DFT results

TPSS predicts that PbAlLa2 (Amm2, #38) (remark: doubtful: it includes the strain energy of another functional's geometry) has a heat of formation of -0.5 eV/atom.
HSE06 gives RhLi2CsCl6 (R-3, #148) a calculated Eg (direct) of 3.800 eV.
LDA (VWN) predicts that L12 Rh3Zr (+2.4% biaxial strain in the (111) plane) has a N(E) within ~0.2 eV of EF of 0.970 states/eV per atom and an avg. Fermi velocity vF of 4.053 10⁵ m/s.
PET-OMAD-S (machine-learned potential) predicts that Ni2W (P6/mmm, #191) has a B0 of 263 GPa.
HSE06 gives Y2NbVO8 (I-4) (remark: doubtful: it includes the strain energy of another functional's geometry) an YNbO4–YVO4 mixing energy (I41/a endmembers as reference) of 6.144 meV/atom.
LDA predicts that HfTiSSe3 (P3m1, #156) (at 1.5 GPa) has a N(E) within ~0.2 eV of EF of 0.193 states/eV per atom.
PET-OMAD-S (machine-learned potential) gives Al2CoRh (Fm-3m, #225) an isotropic aggregate VP of 6.551 km/s, a S-wave velocity of the polycrystalline material of 3.617 km/s and a Debye temperature from elastic constants of 520.7 K.
MACE-MPA-0 (machine-learned potential) predicts that Al5Rh (P4/mmm, #123) has a heat of formation of -0.3 eV/atom.
PET-MAD-S 1.6 (machine-learned potential) predicts that RhKS2 (P-3m1, #164) has a C44 of 31.45 GPa, a Hill-averaged Poisson ratio of 0.274, an isotropic aggregate VP of 5.266 km/s, a S-wave velocity of the polycrystalline material of 2.940 km/s and a Debye temperature from elastic constants of 357.6 K.
PET-OMat-S (machine-learned potential) gives SnZnAg2STe3 (Cm, #8) a heat of formation of -0.3 eV/atom.
revTPSS gives PbSn2In3Sb3 (R3, #146) (remark: doubtful: it includes the strain energy of another functional's geometry) a heat of formation of 0.0 eV/atom.
r2SCAN gives B4N2AsP (Pm, #6) a N(E) within ~0.4 eV of EF of 0.021 states/eV per atom and a highest Γ-point phonon frequency of the simulation cell of 1003 cm^-1.
HISS gives Ga2InPtLa (F222, #22) a V/N of 21 Å3/atom.
evGW0@PBEsol gives Ge3Se4O2 (P1) (+2.4% biaxial strain in the (010) plane, other dimensions held) a calculated Eg (direct) of 2.681 eV.
PBEsol gives CsNO3 (Pmmn, #59) (-1% biaxial strain in the (100) plane) (remark: without LO-TO splitting) a highest optical phonon frequency at Γ of 1390 cm^-1.
LDA predicts that MoZrSe4 (P-6m2, #187) (on the lattice of TiMoSe4) has a min. optical phonon freq. at Γ (imag. as negative) of 24.12 cm^-1.
PET-OMat-S (machine-learned potential) gives IrMo2Si3 (P4/mmm, #123) (+1% biaxial strain in the (110) plane) a ΔE vs. the undeformed cell of 2.408 meV/atom and an avg. in-plane stress (+ = tension) of 2.693 GPa.
HSE06 gives Y2IrSi (Amm2) a heat of formation of -1.0 eV/atom.
PBEsol predicts that infinite-layer CuSrO2 (P4/mmm, #123) (+1.2% uniaxial strain along [110]) has a V/N of 13 Å3/atom.
HSE12s+SOC predicts that TlBa2SbO6 (I4/m, #87) (at 4 GPa) has a min. optical phonon freq. at Γ (imag. as negative) of 43.63 cm^-1.
r2SCAN predicts that Sn3HfO8 (Pmmm, #47) has a min. optical phonon freq. at Γ (imag. as negative) of 72.55 cm^-1, a κl,avg (300 K) of 31.83 W/(m·K) and an average κL at 300 K (isotopically pure) of 32.83 W/(m·K).
PBEsol gives GaBiAg2S4 (I-4, #82) a V/N of 24 Å3/atom.
AM05 gives SnTi3 (P4/mmm, #123) a N(E) within ~0.2 eV of EF of 1.465 states/eV per atom and an avg. Fermi velocity vF of 1.931 10⁵ m/s.
mBEEF predicts that Ta2W3Ni (R-3m) (remark: doubtful: it includes the strain energy of another functional's geometry) has a heat of formation of 0.1 eV/atom.